Calculated properties

At the ωB97M-V/SMD//B3LYP-D4 level, TS3 (aq.) of Si-N bond hydrolysis in cluster SiF$_3$-NHBH$_2$ modelling SiBN by neutral water (3 further explicit waters, in pure water, associative path; at this point: Si-N breaks) shows a Si-N Wiberg bond order (bond to the leaving group) of 0.26, an intrinsic atomic orbital charge on the central Si of 2.05 e and an intrinsic atomic orbital charge on the leaving N of -0.82 e.

According to ωB97M-V/SMD//B3LYP-D4, the first intermediate in the aqueous cleavage of the Si-N bond of Si(NHSiH3)(NH2)2-NHSiH3 (a cluster model of silicon nitride) by F⁻ with NH4⁺ (3 further explicit waters, etchant at 1 mol/L, its parts already together, associative path; at this point: adduct) has a Si-N Wiberg bond order (bond to the leaving group) of 0.73, an intrinsic atomic orbital charge on the central Si of 1.73 e, an intrinsic atomic orbital charge on the leaving N of -1.17 e and a Si-F Wiberg bond order (new bond) of 0.34.

According to ωB97M-V/SMD//B3LYP-D4, the first intermediate in the aqueous cleavage of the Si-N bond of Si(NH2)3-NH2 (a cluster model of silicon nitride) by OH⁻ (6 further explicit waters, etchant at 1 mol/L, associative path; at this point: adduct) has a Si-N Wiberg bond order (bond to the leaving group) of 0.60, an intrinsic atomic orbital charge on the central Si of 1.69 e, an intrinsic atomic orbital charge on the leaving N of -1.00 e and a Si-O Wiberg bond order (new bond) of 0.47.

At the ωB97M-V/SMD//B3LYP-D4 level, the fifth transition state in the aqueous cleavage of the Si-N bond of Si(NH2)(OH)2-NHSiH3 (a cluster model of silicon nitride) by water (helped by NH3) (3 further explicit waters, etchant at 1 mol/L, associative path; at this point: Si-N breaks) shows a Si-N Wiberg bond order (bond to the leaving group) of 0.23, an intrinsic atomic orbital charge on the central Si of 1.82 e and an intrinsic atomic orbital charge on the leaving N of -0.96 e.

According to ωB97M-V/SMD//B3LYP-D4, the first intermediate in the aqueous cleavage of the Si-N bond of Si(NH2)2(OH)-NH2 (a cluster model of silicon nitride) by two HF (3 further explicit waters, etchant at 1 mol/L, its parts already together, associative path; at this point: adduct) has a Si-N Wiberg bond order (bond to the leaving group) of 0.41, an intrinsic atomic orbital charge on the central Si of 1.83 e, an intrinsic atomic orbital charge on the leaving N of -0.77 e and a Si-F Wiberg bond order (new bond) of 0.50.

According to ωB97M-V/SMD//B3LYP-D4, the first intermediate in the wet F⁻ etch of SiCN, cleaving the Si-N bond of the cluster model SiF$_3$-NHCH$_3$ in aqueous solution (3 further explicit waters, etchant at 1 mol/L, associative path; at this point: adduct) has a Si-N Wiberg bond order (bond to the leaving group) of 0.75, an intrinsic atomic orbital charge on the central Si of 2.00 e and an intrinsic atomic orbital charge on the leaving N of -0.87 e.

According to ωB97M-V/SMD//B3LYP-D4, the 2nd TS for Si-N cleavage with H$_2$F$_3$⁻(aq) as the etching species and the Si(CH$_3$)(NH$_2$)$_2$-NHSiH$_3$ cluster standing in for SiCN (3 further explicit waters, etchant at 1 mol/L, associative path; at this point: 2 H transfers) has a Si-N Wiberg bond order (bond to the leaving group) of 0.79, an intrinsic atomic orbital charge on the central Si of 1.72 e and an intrinsic atomic orbital charge on the leaving N of -1.18 e.

At the ωB97M-V/SMD//B3LYP-D4 level, the second transition state in the aqueous cleavage of the Si-N bond of Si(NH$_2$)$_2$(OH)-NHSiH$_3$ (a cluster model of silicon nitride) by acid hydrolysis with H$_3$O⁺ (1 further explicit water, etchant at 1 mol/L, associative path; at this point: 2 H transfers) shows a Si-N Wiberg bond order (bond to the leaving group) of 0.80, an intrinsic atomic orbital charge on the central Si of 1.79 e and an intrinsic atomic orbital charge on the leaving N of -1.18 e.